DFT results

formula, space group, functional, tuned fraction of short-range exact exchange [%], Wannier function spread (tuning orbital) [Å²]
LuGaGeO₅, Pbam, an optimally tuned hybrid (PBE-based), 27.4, 1.10